| formula | functional | remark | result |
|---|---|---|---|
| Ba<sub>0.5</sub>Pb<sub>0.5</sub>SnO<sub>3</sub>/YInO<sub>3</sub> heterojunction, (001) orientation, at the in-plane lattice constant of YInO<sub>3</sub> | a dielectric-dependent hybrid + SOC | - | valence band offset (first layer relative to the second layer) -0.0476 eV; calculated bandgap of the first layer 3.14 eV; calculated bandgap of the second layer 4.80 eV |
| K0.5Ag0.5NbO3/KTa0.5Sb0.5O3 on SrTiO3(001) | a dielectric-dependent hybrid + SOC | - | valence band offset (first layer relative to the second layer) 1.10 eV; calculated bandgap of the first layer 2.59 eV; calculated bandgap of the second layer 5.48 eV |
| GaN/AlGaN (37.5% Al) heterojunction, (0001) orientation, at the in-plane lattice constant of GaN | HSE06 + SOC | this method failed a lab check: barrier for holes | valence band offset (first layer relative to the second layer) 0.242 eV |
| Ge/Al<sub>0.0625</sub>Ga<sub>0.9375</sub>P<sub>0.6875</sub>Sb<sub>0.3125</sub> heterojunction, (110) orientation, at the in-plane lattice constant of GaAs | HSE06 + SOC | - | valence band offset (first layer relative to the second layer) 0.445 eV; calculated bandgap of the first layer 0.711 eV; calculated bandgap of the second layer 1.48 eV |